Computed values

a mean-field microkinetic model on r²SCAN+rVV10//rev-vdW-DF2 (worse than guessing on published processes) run on Pt-on-Pt(111) thermal ALD, MeCpPtMe3 pulse then H₂ pulse, doses: 10 Pa for 2 s then 100 Pa for 10 s, with 5 s purges (remark: this model missed its lab check; the model has no sink for the precursor's carbon, so any that stays limits growth; no sign that the precursor is stable; the window has gaps) finished: highest temperature of the ALD window (scanned from 50 to 400 °C) = 400 °C